Calculated properties

* Pd_6 on Si(111) terminated with 1 ML CH3, counted as one CH3 per top Si atom, lowest form found, unreacted with the surface: HSE06+D3(BJ)//r²SCAN+rVV10 (remark: the same calculation in r2SCAN+rVV10 missed its lab check; may include a change of the surface itself; an atom lies within the surface; includes a change of depth between the clusters; rests on an intact structure that is metastable against reacting with the surface) fragmentation energy into adsorbed clusters of 4 and 2 atoms -8.60 eV
* reaction Al(N(CH3)2)3* → Al(N(CH3)2)2* + N(CH3)2* on Al/Ni-terminated NiAl(110) precovered with 1.2 iPr-amd per nm², 1.64 nm² cell, iPr-amd: N,N'-diisopropylacetamidinate: harmonic transition-state theory on r²SCAN+rVV10//rev-vdW-DF2 (remark: the same calculation in rev-vdW-DF2 missed its lab check on clean surfaces' barriers; may be too fast, as any rise to the separated fragments isn't counted) log10 kf(200 °C) in s⁻¹ 4.3, log10 kf(300 °C) in s⁻¹ 5.9, log10 kf(400 °C) in s⁻¹ 7.0
* AgCl(100) surface, reaction Ag(THF)* + Cl* → Ag vacancy + AgCl(THF)(g) at a top Ag atom (originally bonded to 4 Cl), 1.81 nm² cell: ωB97M-V//r²SCAN+rVV10 (remark: not checked against measurements; the whole slab distorted, so it may not be the real surface) desorption energy of the volatile etch product 2.91 eV
* cubic perovskite strontium titanate, Pt interstitial: DFT (r2SCAN) (remark: the spin is unsure; a lower state may be missing) number of singly occupied orbitals in the +4 charge state 2, number of singly occupied orbitals in the +3 charge state 1, number of singly occupied orbitals in the +2 charge state 0.0, number of singly occupied orbitals in the +1 charge state 1, m_loc(Pt), q = +4, PAW-sphere projection 0.44 Bohr magnetons, m_loc(Pt), q = +3, PAW-sphere projection 0.30 Bohr magnetons
* titanium disilicide (TiSi2) (Cmcm, No. 63), substitutional Ta impurity at the Si site, the lowest of the inequivalent sites, rich limits set by the pure elements or spontaneous vacancies, ignoring other compounds: RPBE on r²SCAN geometries (remark: not checked against measurements) Ta impurity formation energy in the Ti-rich limit, referenced to bulk Ta 0.44 eV, Ta impurity formation energy in the Si-rich limit, referenced to bulk Ta 1.13 eV
* amorphous InGaZnO4 with 6.9 OH per nm², N atom (bonded to 2 C and Si) of intact adsorbed SiH2(NEt2)2, coverage 0.43 per nm²: r²SCAN+rVV10 (remark: one small patch, and a learned potential made the glass; the surface is metastable, as it has a lower form; at best metastable, as a reacted form is lower; a bond of the surface opens) N-C bond length (min) 1.45 Å, N-C bond length (max) 1.46 Å, length of the N–Si bond 1.74 Å, z coordinate relative to the highest non-hydrogen atom of the slab without adsorbate 2.5 Å
* a free-standing (100) film of 3 cation layers cut from polar orthorhombic (Pca21) ZrO2, polar axis c, bare: LDA on r²SCAN+rVV10 geometries (remark: not checked against measurements; it may have no barrier to the lower form; only metastable) γ_surf (mean of both faces) 2.06 J/m^2, ΔE_tot w.r.t. the bulk P21/c phase 1141.6 meV per cation, absolute difference in E_vac between the top and bottom surfaces 0.21 eV
* α-cristobalite SiO2(101) with 4.9 single silanols per nm², reaction B-O-H* + AlMe3 → B-O-AlMe2* + CH4 (next cycle's ligand exchange; following O-H* + BCl3 → O-BCl2* + HCl and then O-BCl2* + H2O → O-BCl(OH)* + HCl and then O-BCl(OH)* + H2O → O-B(OH)2* + HCl; the grafted B is bonded to one O of the surface), 1.63 nm² cell: HSE06-D3(BJ)//r²SCAN+rVV10 (remark: r2SCAN+rVV10 missed its lab check on barriers) activation energy from the adsorbed state 0.71 eV, ETS relative to the separated reactants -0.40 eV
* C2H5 adsorbed on Mo(110) precovered with 2.3 (EtCp) per nm², 1.75 nm² cell: rev-vdW-DF2 (remark: this method missed its lab check on clean surfaces) formation energy relative to CH4(g) and H2(g) 0.90 eV
* reaction Rh(acac)(cod)* → Rh(CH3C(O)CHC(CH2)O)(cod)* + H* on Rh(211) precovered with 7.9 O per nm², 1.78 nm² cell, acac: acetylacetonate, cod: 1,5-cyclooctadiene: harmonic transition-state theory on rev-vdW-DF2 (remark: this method missed its lab check on clean surfaces' barriers; may be too fast, as any rise to the separated fragments isn't counted) log10(reaction probability per collision from the gas) at 300 °C, site blocking by the layer ignored -3.9
* (Mg, Sb) co-doped rutile TiO2 with 1 Mg and 2 Sb on Ti sites in 16 formula units, lowest arrangement found, stress-free, space group P1, the ideal rutile cell's axes a ≤ b: DFT-PBEsol (remark: not checked against measurements; the rutile cell can't hold a distortion that may lower it; functionals disagree on whether it's polar; the cell is polar, so this may be a frozen ferroelectric's response; undoped rutile TiO2 comes out much too soft; includes local shifts around the defects) P_ionic from formal oxidation states 8.8 μC cm⁻²
* monoclinic hafnium oxide (P21/c, No. 14), substitutional Ir impurity at the Hf site, charge -2, spin 1/2, about C1 symmetry, nucleus: O with 3 Hf at 2.04 to 2.13 Å, 3.03 Å from the atom with the most spin: r²SCAN on HSE06 geometries (remark: this charge is never the stable one; in a test radical the isotropic part was over 25% off the all-electron value) ¹⁷O A_iso -5.94 MHz, ¹⁷O anisotropic hfi parameter (A∥ − a)/2 -1.41 MHz
* α-Al2O3 (R-3c), interstitial Fe, charge +2, atom: O with 4 Al at 1.89 to 2.06 Å and 1 Fe at 1.95 Å, 2.0 Å from the defect: DFT (r2SCAN) (remark: the ground state's spin is unsure) ground-state q_Bader(O) -1.57 e, Bader charge difference Δq of O (defective minus pristine crystal) 0.10 e
* N-terminated rock-salt TaN(111) / MnP-type NiSi(010) junction, listed from the bottom up, matched at 10:3 surface cells, strained by up to 1.7%, each crystal's close-packed rows turned from the last one's by 7°: DFT (r2SCAN) (remark: an idealized interface; a layer is distorted or partly rebuilt) interlayer spacing (between the lower TaN and the upper NiSi) 1.53 Å, shortest Ta–Ni distance across the lower TaN/upper NiSi interface 2.59 Å
* amorphous gallium zinc oxide with an atomic Ga:Zn ratio of 2:1, O atom (bonded to 2 Ga and 1 Zn; 2.79 Å from the defect) at interstitial H (charge -1; as H on metal; nearest metals Ga at 1.7 Å, Ga at 1.8 Å, Zn at 2.7 Å, Zn at 3.0 Å and Ga at 3.1 Å): LAK on r²SCAN geometries (remark: such values missed their lab check; a learned potential made the glass; usually not the lowest form at this charge) ¹⁷O QCC (C_Q) 5.49 MHz
* BN (F-43m), Cu on B's site, net spin 3 μB at charge +1 and 2 μB at charge 0: DD-r²SCAN (remark: such values missed their lab check) Eem^vert (e⁻ capture, initial q = +1) 5.25 eV, E_abs for electron photoemission to the conduction band from q = 0 (vertical) 6.04 eV, photon energy of vertical emission on hole capture at charge 0, if radiative 0.64 eV, optical ionization energy (vertical) for hole detrapping from charge +1 1.43 eV
* amorphous phase of In-Ga-Zn-O with 5:1:3 cation stoichiometry, O atom (bonded to 1 In and 2 Ga; 2.82 Å from the defect) at interstitial H (charge -1; as H on metal; nearest metals Zn at 1.7 Å, In at 1.9 Å, Zn at 2.5 Å, Ga at 2.9 Å and In at 3.2 Å): HSE06 on r²SCAN geometries (remark: such values missed their lab check; a learned potential made the glass; usually not the lowest form at this charge) ¹⁷O QCC (C_Q) 5.85 MHz
* polar o-Hf0.5Zr0.5O2 co-doped with cation-site La (3.12%) and anion-site H (1.56%), stress-free, one quasi-random Zr16Hf15LaO63H cell, single domain, axis 1 the long one and 3 along the polarization as counted from fluorite: DFT-PBEsol (remark: not checked against measurements) C44 85 GPa, C55 84 GPa, C66 120 GPa
* amorphous LaAlO3, reaction Al-O + HF → Al-F + H-O of one molecule with one Al-O bond, at one 1.76 Å bond picked for a low transition state, with the attacked Al bonded to 4 O, and the leaving O to 1 Al and 3 La at angles of 84°, 123° and 131° to the bond, in the product: r²SCAN+rVV10 (remark: a learned potential made the glass; other bonds change too; the molecule falls apart with no barrier; the attacked bond doesn't fully break) Bader charge on the attacked Al atom 2.50 e, net atomic charge of the leaving O from Bader analysis -1.49 e, Bader effective charge of the F atom originating from the molecule -0.86 e, Bader charge of the transferred hydrogen 0.63 e
* N dangling bond (backed by two Si) with added H near the interface of Si3N4 on the polar faces of GaN, 5.4 Å into the amorphous Si3N4 from interface 1, the Ga face, (0001), of GaN against Si3N4: HISS (remark: one site in one model; a lower structure may be missing; not checked against measurements) E_bind(H) (isolated-atom reference, exothermic positive, EF at midgap of GaN) 4.90 eV, BE w.r.t. free H atom (positive = bound, EF at GaN CB edge) 3.05 eV
* amorphous In-Ga oxide (In:Ga = 3:1), O atom (bonded to 3 In; 3.36 Å from the defect) at an O vacancy with one H 2.3 Å away (charge -1; as H on metal; the missing O was bonded to 4 In; the metals nearest to the vacant site are Ga at 1.6 Å, In at 2.2 Å, In at 2.3 Å, In at 2.6 Å and In at 3.7 Å): HSE06 on r²SCAN geometries (remark: such values missed their lab check; a learned potential made the glass; it may ionize in a larger cell; metals trap two of the electrons, and in HSE06 such forms are almost never as stable as charge +1) ¹⁷O QCC (C_Q) 4.14 MHz
* bare Ge(100), with buckled dimers (p(2×2)), surface Ge atom (bonded to 3 Ge, and to Mg of the adsorbate; 0.2 Å below the adsorbate-free surface's top heavy atom; one of 2 alike) beside the adsorbed product of the step MgCp2 → Mg(C5H5)* + C5H5*, coverage 0.78 per nm²: r²SCAN on r²SCAN+rVV10 geometries (remark: the product may have lower forms) ground-state partial charge on Ge from Bader analysis -0.35 e, final-state partial charge on Ge from Bader analysis, including the charge of the core hole -0.57 e, range of initial-state Ge 3d5/2 core-level shifts among like atoms (max − min) 0.06 eV
* amorphous In-Ga-Zn oxide (In:Ga:Zn = 5:1:6), Zn atom (with a share of the trapped electrons; neighbours O at 1.93, 2.02 and 2.14 Å; nearest metal Zn at 2.36 Å; 4.3 Å from the defect) at interstitial H (charge -1; as a hydroxyl; nearest metals Zn at 2.3 Å, In at 2.5 Å, Ga at 2.8 Å, In at 3.0 Å and Zn at 3.2 Å): LAK ΔSCF on r²SCAN geometries (remark: not checked against measurements; a learned potential made the glass; it may ionize in a larger cell; metals trap two of the electrons, and in HSE06 such forms are almost never as stable as charge +1; includes a lasting rearrangement of the glass; without the cell's charged background, about 0.2 eV higher per unit of positive charge) Zn 2p chemical shift in binding energy, referenced to the average of all Zn sites in the defect-free film -0.28 eV
* amorphous phase of In-Ga-Zn-O with 1:3:6 cation stoichiometry, Zn atom (bonded to 5 O at 1.98 to 2.19 Å), defect-free, quenched sample 5: HSE06 on r²SCAN geometries (remark: such values missed their lab check; a learned potential made the glass) ⁶⁷Zn NQCC (C_Q) 9.9 MHz